Calculated properties

HSE predicts that CoIn2GaO6 (Amm2) has a calculated minimum vertical gap between the valence and conduction bands of 2.60 eV.
r2SCAN+rVV10 gives AlCrO4F (#58) a calculated minimum vertical gap between the valence and conduction bands of 2.66 eV.